monoclinic K2GeSeTe in P21/m; r²SCAN; calculated E_gap: 1.02 eV
trigonal K2CsF3 in P-3m1; DD-RSH-CAM; calculated E_gap: 11.59 eV
tetragonal AuPt5 in P4/mmm, P = 5 GPa; HSE06; calculated E_gap: 0.00 eV
rhombohedral Hg3SnSeTe3 in R3m; PBEsol; calculated E_gap: 0.00 eV
monoclinic AlGaIn2As4 in Cm, keeping the In2GaAlSb4 lattice; r²SCAN; calculated E_gap: 0.00 eV
cubic TlLiRb2Cl6 in Fm-3m; PBEsol; calculated E_gap: 1.62 eV
hexagonal Ni2GeSb in P-6m2; r²SCAN; calculated E_gap: 0.00 eV
MnFeNiGa in F-43m, at 10 GPa; HSE06; calculated E_gap: 0.00 eV
monoclinic Al2NbHf3 in C2/m; HSEsol; calculated E_gap: 0.00 eV
tetragonal Si5C3Ge2 in I-4m2, +1.6% (001) biaxial strain; PBEsol; calculated E_gap: 0.00 eV
orthorhombic SnInAgTi in Pmmm, keeping the ZrAgInSn lattice; OFR2; calculated E_gap: 0.00 eV
tetragonal ScBa2O3Cl in P4/nmm; sX-LDA; calculated E_gap: 4.71 eV
VTaC in P21/m; vdW-DF2; calculated E_gap: 0.00 eV
cubic In2ZrY in Fm-3m; WC; calculated E_gap: 0.00 eV
CsAgPdO2 in C2/m, on the lattice of CsKPdO2; LDA; calculated E_gap: 0.00 eV
trigonal barium metatantalate (BaTa2O6) in P-31m; HSE06; calculated E_gap: 5.37 eV; vs observed: BaTa2O6 (orthorhombic): band gap 4.1 eV
orthorhombic Mo3Ta2Ti in Cmm2; HSE06; calculated E_gap: 0.00 eV
orthorhombic Ru3W in Pmmn; HISS+SOC; calculated E_gap: 0.00 eV
trigonal Cu2MgSrSi2 in P-3m1, keeping the SrMgPt2Si2 lattice; PBEsol; calculated E_gap: 0.00 eV
tetragonal CdAg2SiO4 in I-42m; N12; calculated E_gap: 0.40 eV
In2Al3As3P2 in Imm2, at 2 GPa; PBEsol; calculated E_gap: 1.12 eV
O1-NiO2 in P-3m1, +4.5% shear strain between [11-20] and [0001]; PBEsol+DMFT; calculated E_gap: 1.14 eV
orthorhombic Al2Ga2N3P in Pmm2; WC; calculated E_gap: 0.00 eV
Al2In2P3Sb in Pmm2; HSE06; calculated E_gap: 1.54 eV